Simulation summary

bare CoSi2(111) slab with a Si-Co-Si top trilayer, MoCl5 adsorbed, lateral cell area: 1.10 nm²
functional: r2SCAN+rVV10
remark: a lower, reacted state exists
shortest distance from the molecule's Cl to the surface's Si: 2.23 Å
shortest distance from the molecule's Mo to the surface's Si: 2.62 Å
shortest distance from the molecule's Cl to the surface's Co: 2.43 Å
elongation of the molecule's most stretched Mo-Cl bond on adsorption: 14 %
net Bader charge of the adsorbed molecule: -1.56 e